DFT results

r²SCAN run on (10-1) B6Nb5Ni2Tc surface (space group Cm, #8), non-spin-polarized finished: γ_surf = 3.40 J m-2
r²SCAN run on (11-2) Si10Ta2W3 surface (space group C2/m, #12) finished: γ_surf = 2.44 J m-2
r²SCAN+rVV10 run on (01-1) Br5CsGe2 surface (space group P1, #1) finished: γ_surf = 0.19 J m-2
r²SCAN run on (001) Cs3Ge3Hf2LuO16Te surface (space group Cm, #8) (remark: may be polar) finished: γ_surf = 0.76 J m-2
r²SCAN run on (10-14) CaO3Ti surface (space group R3c, #161) (remark: may be polar) finished: γ_surf = 1.58 J m-2
r²SCAN+rVV10 run on (100) ClF8P surface (space group C2/c, #15) finished: γ_surf = 0.14 J m-2
r²SCAN run on ZrSnTe3 (space group P21/m), (001) surface finished: γ_surf = 0.03 J m-2
r²SCAN run on (111) Ga3Rh surface (space group P42/mnm, #136) finished: γ_surf = 0.91 J m-2
r²SCAN run on (112) GdH2O2Y surface (space group I-42d, #122) (remark: may be polar) finished: γ_surf = 1.14 J m-2
r²SCAN+rVV10 run on (310) SnSr3Te4 surface (space group Pm-3m, #221) finished: γ_surf = 0.50 J m-2
r²SCAN run on (102) GaLiN3Nb surface (space group P21, #4) finished: γ_surf = 1.35 J m-2
r²SCAN run on (21-30) MgZn2-type Ru2Zr surface finished: γ_surf = 2.53 J m-2
r²SCAN run on (100) Co4Ga5Pt surface (space group P4/m, #83) finished: γ_surf = 1.61 J m-2
r²SCAN run on (10-12) BaLa4O13Si3 surface (space group P-6, #174) finished: γ_surf = 1.00 J m-2
r²SCAN run on (11-20) As6Co3Fe2NaTi3W2 surface (space group P3m1, #156), non-spin-polarized finished: γ_surf = 1.89 J m-2
r²SCAN run on Si2Te3 (space group C2/m), (001) surface finished: γ_surf = 0.03 J m-2
r²SCAN run on (012) CsGaLuO4Rb surface (space group Pca21, #29) finished: γ_surf = 0.80 J m-2
r²SCAN run on Zr5N4 (space group Cmmm), (001) surface finished: γ_surf = 1.56 J m-2
r²SCAN+rVV10 run on (110) Cs3I4Tl surface (space group Im-3m, #229) finished: γ_surf = 0.21 J m-2
r²SCAN run on (10-12) CeLaN3Sr surface (space group P3m1, #156) finished: γ_surf = 0.68 J m-2
r²SCAN+rVV10 run on (0001) BSe3W surface (space group P-3m1, #164) finished: γ_surf = 0.20 J m-2
r²SCAN run on AgGaOS (space group P21/c), (210) surface (remark: perhaps lowered by a distortion) finished: γ_surf = 0.37 J m-2
r²SCAN run on (100) rock-salt BaTe surface finished: γ_surf = 0.29 J m-2
r²SCAN run on Tc2GaAlSi2 (space group C2), (11-1) surface (remark: may be polar) finished: γ_surf = 2.12 J m-2
r²SCAN run on (011) BiLa2O4SbSe2 surface (space group Amm2, #38) finished: γ_surf = 0.72 J m-2
r²SCAN run on (101) N2SnZn surface (space group P-4m2, #115) (remark: may be polar) finished: γ_surf = 2.01 J m-2
r²SCAN run on TiW7 (space group P4/mmm), (113) surface finished: γ_surf = 3.68 J m-2
r²SCAN run on (20-3) As4CoOs2P2 surface (space group P-1, #2), non-spin-polarized finished: γ_surf = 1.43 J m-2
r²SCAN run on (01-18) Be5MgN4 surface (space group R3m, #160) (remark: may be polar) finished: γ_surf = 1.60 J m-2
r²SCAN run on (010) O4SbY surface (space group P-1, #2) finished: γ_surf = 1.43 J m-2
r²SCAN run on (100) N12P6SZn4 surface (space group I-43m, #217) finished: γ_surf = 2.15 J m-2
r²SCAN run on (001) AsHf4Sb3Ta8 surface (space group Cm, #8) finished: γ_surf = 1.26 J m-2